First-principles data

β-Si3N4(0001) with 6.0 Si-H and 6.0 NH per nm², recoil ejection of NH from the surface, single trajectory, recoil energy 11.21 eV, whole NH group kicked along the outward surface normal, 2 N–Si bonds to the surface, group's N atom 1.22 Å below the topmost atom, 1.50 nm² cell, 0 K by r2SCAN molecular dynamics -> NH height at 4.62 fs relative to its initial position 0.54 Å, NH height at 10.03 fs relative to its initial position 1.06 Å, NH height at 16.78 fs relative to its initial position 1.57 Å, NH height at 24.39 fs relative to its initial position 2.00 Å, NH height at 35.98 fs relative to its initial position 2.51 Å, NH height at 52.7 fs relative to its initial position 3.02 Å